Calculated properties

r²SCAN+D3(BJ)-ATM run on In3Ag8 (space group C2/m), (110) facet, 11.2 Å film finished: computed energy band gap = 0.00 eV
HSE06 run on AlWTi2 (space group P4/mmm), (110) facet, 9.1 Å film finished: density of states within about 0.2 eV of the Fermi energy = 0.655 states/eV per atom
PBEsol run on Al2Ti (space group P63/mmc), (10-10) facet, 13.2 Å film finished: work function Φ = 4.11 eV
HSE06+D3 run on In5GaSe3S3 (space group Cm), sheet, 1 layer finished: cleavage energy E_cl = 0.18 J m-2
r²SCAN run on CuAuSn (space group F-43m), neutral Sn-on-Au antisite, 24-atom cell finished: density of states within about 0.4 eV of the Fermi energy = 0.350 states/eV per atom
AM05 run on MnNaCs2H6 (space group P-3m1), neutral H-site vacancy (V_H), 30-atom cell, from the pure elements (remark: doubtful: it includes the strain energy of another functional's geometry) finished: E_form = 1.30 eV
PBEsol run on GaTa4C3 (space group P63/mmc) finished: density of states within about 0.4 eV of the Fermi energy = 0.294 states/eV per atom
PBEsol run on SnAl4SiSe2 (space group I-4) finished: bulk modulus B = 56 GPa
PBEsol run on PtSrO3 (space group Cmcm), (110) facet, 12.2 Å film (remark: doubtful: the gap is so narrow that the bands may be crossed or inverted) finished: computed energy band gap = 0.07 eV
r²SCAN run on In2PSb (space group Ima2), (010) surface, 11.0 Å film finished: ionization potential = 4.83 eV
PBEsol+DMFT run on ZnCu2O4 (space group I41/amd), Cd incorporated on the Zn sublattice (Cd_Zn), 1 in 4 (remark: not the ground state) finished: max. long-lived d moment (PM state) = 1.656 μ_B, largest instantaneous d-shell magnetic moment = 1.732 μ_B
PBEsol run on Al2CuSe3I (space group Cm), (010) facet, 5.8 Å film finished: specific surface energy = 0.55 J m-2